Simulation summary

| compound | case | method | remark | ⁷¹Ga quadrupolar coupling constant C_Q [MHz] |
|---|---|---|---|---|
| low-density non-crystalline InGaZnO4 (mass density 5.53 g/cm³) | Ga atom (bonded to 4 O; 3.93 Å from the defect) at an O vacancy holding one H (charge -1; as H on metal; the missing O was bonded to 1 In, 1 Ga and 1 Zn; nearest metals Ga at 1.8 Å, Zn at 1.9 Å, In at 2.6 Å, Ga at 2.8 Å and Ga at 3.4 Å) | LAK on r²SCAN geometries | such values missed their lab check; a learned potential made the glass; metals trap two of the electrons, and in HSE06 such forms are almost never as stable as charge +1 | 17.7 |